First-principles data

Formula, Space group, System, Method, Remark, Result
monoclinic zirconia, P2_1/c, "(C_O–Ca_Zr) defect complex, charge -1, spin 1/2, on the O site with 3 Zr at a mean 2.09 Å, about C1 symmetry, nucleus: Zr with 7 O at 2.05 to 2.27 Å, 3.13 Å from the atom with the most spin", HSE, the isotropic part is numerically unsure by about 3 MHz; the isotropic part lacks core polarization, principal ⁹¹Zr hyperfine value (smallest in size) -13.6 MHz; principal ⁹¹Zr hyperfine value (middle in size) -14.3 MHz; principal ⁹¹Zr hyperfine value (largest in size) -20.2 MHz
amorphous In-Ga mixed oxide with a molar In-to-Ga ratio of 1:1, -, "O atom (bonded to 2 In and 1 Ga; 3.29 Å from the defect) at an O vacancy holding one H (charge +1; as H on metal; the missing O was bonded to 3 In and 1 Ga; nearest metals Ga at 1.9 Å, In at 2.3 Å, In at 2.6 Å, In at 2.7 Å and Ga at 3.6 Å)", LAK on r²SCAN geometries, such values missed their lab check; a learned potential made the glass, quadrupole coupling C_Q of ¹⁷O 1.61 MHz
CH2CCH2(ads) → CH2CCH(ads) + H(ads) on Al/Cu-terminated η2-CuAl(001) in the b < c < a axis setting, -, -, r²SCAN+rVV10//rev-vdW-DF2, the same calculation in rev-vdW-DF2 missed its lab check, activation barrier from the adsorbed reactant 1.82 eV; energy of the transition state relative to the gas-phase reactant -0.64 eV
amorphous HfOF2 (a-HfOF2), -, "reaction Hf* + 4 F* + 2 H2(g) → Hf vacancy + HfH2F2(g) + 2 HF(g) at a top Hf atom (originally bonded to 6 F), 1.39 nm² supercell", rev-vdW-DF2//r²SCAN+rVV10, r2SCAN+rVV10 missed its lab check on which materials etch; one site of one small amorphous model, overall reaction energy per atom removed 6.63 eV
(0001)-oriented hexagonal La2O3 with a hydroxylated surface carrying 10.0 OH sites per nm², -, "N atom (in C6H17HfN2O; bonded to 2 C and Hf; accepting an H bond from O; one of 2 alike) of the adsorbed product of the step O-Hf(NEtMe)3* + H2O → O-Hf(NEtMe)2(OH)* + HNEtMe (earlier: Hf(NEtMe)4 binds at O-H and loses NEtMe as HNEtMe), adsorption density 0.83 nm⁻²", HSE06 ΔSCF on r²SCAN+rVV10 geometries, "not checked against measurements; one of several forms of this termination; the surface is metastable, as it has a lower form; the product may have lower forms; a little less sure, as it converged slowly", core-level N 1s binding-energy shift (relative to N bonded to 2 C and Hf in gaseous Hf(NEtMe)4) -1.82 eV
amorphous In-Zn mixed oxide with a molar In-to-Zn ratio of 1:2, -, "O atom (bonded to 4 In; 2.32 Å from the defect) at interstitial H (charge +1; as a hydroxyl; nearest metals Zn at 2.3 Å, In at 2.5 Å, In at 2.6 Å, In at 2.8 Å and In at 2.9 Å)", HSE06 on r²SCAN geometries, such values missed their lab check; a learned potential made the glass, quadrupole coupling C_Q of ¹⁷O 1.38 MHz
clean Si(111)(2×2) with adatoms, -, "band of the Si-B stretch of BH3 bonded to Si (one mode per cell) at the reacting site after the step B2H6(g) → BH3* + BH3(g) (at an adatom and the nearest rest atom (bare Si and bare Si)), 1.5 nm² surface cell", rev-vdW-DF2, the product may have lower forms, mean length of the stretching bonds 2.025 Å
V_O–2F complex near the interface of a-La2O3 on a-SiO2, -, "0.5 Å deep in a-La2O3, measured from interface 1", r²SCAN, one site in one model; a nearby site is lower; a lower state of another sort isn't counted; a lower structure may be missing; not checked against measurements, binding energy (positive if bound) relative to 2 free F atoms (Fermi level at the VBM of amorphous La2O3) 10.25 eV
Pca2₁ Hf0.5Zr0.5O2 with Y on 6.25% and P on 6.25% of the cation sites, -, "0 GPa, Hf14Zr14Y2P2O64 quasirandom supercell, single configuration, single domain, 1-axis on the long axis, 3-axis on the polarization vector as defined from cubic fluorite", r²SCAN+rVV10, not checked against measurements, piezoelectric constant d31 -2.3 pm/V; piezoelectric constant d32 -3.8 pm/V; piezoelectric constant d15 0.2 pm/V; piezoelectric constant d24 9.5 pm/V
bixbyite indium oxide, Ia-3, "(Ti_In–O_i) defect complex, charge +2, spin 1/2, on the In site with 6 O at a mean 2.19 Å, about C1 symmetry, nucleus: In with 6 O at 2.13 to 2.24 Å, 4.94 Å from the atom with the most spin", DD-PBE0 on HSE06 geometries, -, net spin on the atom (in its Voronoi cell) 0.000 electrons
O-site vacancy in the amorphous phase of SnO2, -, "mean over 3 O sites surrounded by 2 Sn, EF at the conduction-band minimum, referenced to ½O2", HSE, "a learned potential made the glass; not checked against measurements; some of its traps are shallow in r2SCAN, and may ionise in a larger cell; at some sites another trap is over 1 eV lower", formation energy (charge 0) 2.07 eV
rhombohedral yttrium oxyfluoride, R-3m, point defect Fe_Y, HSE, this method missed its lab check on levels, zero phonon line (hole capture at charge -1) 3.65 eV; relaxation energy (hole capture at charge -1) 1.40 eV; mean phonon energy (hole capture at charge -1) 61 meV; lower bound on the Huang Rhys factor (hole capture at charge -1) 23.0; classical barrier to nonradiative capture (hole capture at charge -1) 0.91 eV; emission peak if radiative (hole capture at charge -1) 2.25 eV
hydrogen-transfer step HCOOH* + Me-amd* → HCOO* + HMe-amd* over Co(0001), -, "HMe-amd: N,N'-dimethylacetamidine, Me-amd: N,N'-dimethylacetamidinate", rev-vdW-DF2, this method missed its lab check, activation barrier from the separately adsorbed reactants 0.27 eV
In(CH3)3 + TiCl4 → In(CH3)2Cl + Ti(CH3)Cl3 (gas-phase ligand exchange), -, -, ωB97X-D3(BJ), -, In-C distance (reacting bond in the first reactant) 2.15 Å; In-C Mayer bond order (reacting bond in the first reactant) 1.03; Hirshfeld charge on the In in the first reactant 0.60 e; Ti-Cl distance (reacting bond in the second reactant) 2.16 Å; Ti-Cl Mayer bond order (reacting bond in the second reactant) 1.20; Hirshfeld charge on the Ti in the second reactant 0.42 e
wurtzite GaN, P63mc, "Ca on Ga's site next to Cd on Ga's site, charge +1, spin 3/2, about C1 symmetry, nucleus: Ca with 4 N at 2.19 to 2.26 Å, part of the defect, 2.26 Å from the atom with the most spin", DD-PBE0 on HSE06 geometries, a state with opposed spins is lower; the ground state is unsure, quadrupole coupling eQVzz/h of ⁴³Ca -2.70 MHz; net spin on the atom (in its Voronoi cell) 0.067 electrons
amorphous 1:3:6 indium-gallium-zinc oxide, -, "Zn atom (with a share of the trapped electrons; neighbours O at 1.98, 2.09 and 2.12 Å; nearest metal Zn at 2.55 Å; 1.58 Å from the defect) at an O vacancy (charge 0; the missing O was bonded to 1 In, 1 Ga and 2 Zn; nearest metals Zn at 1.6 Å, Zn at 1.7 Å, In at 2.2 Å, Ga at 2.4 Å and Zn at 2.8 Å)", r²SCAN ΔSCF, not checked against measurements; a learned potential made the glass, core-level Zn 2p binding-energy shift (relative to its element's mean in the defect-free film) -0.05 eV